Ca4TeS3 (No. 221); PBE; hole eff. mass (directional harmonic avg.) 0.417 m₀; G_Hill 33.47 GPa; Hill-averaged Young's modulus 81.92 GPa; largest normal-mode wavenumber at the simulation cell's Brillouin-zone center 262.5 1/cm; enthalpy of mixing ΔH_mix from the Fm-3m end members CaS and CaTe 94.61 meV/atom; ν (Hill average) 0.224
zinc-blende GaP (No. 216); PBEsol; ε_∞ (isotropic average) 10.77; long-wavelength refractive index n_∞ averaged over polarisation directions 3.282; Δn (n_e − n_o) 0.000 [lab value: electronic permittivity 9.075 (single crystal), refractive index 3.45 (zincblende, 298 K)]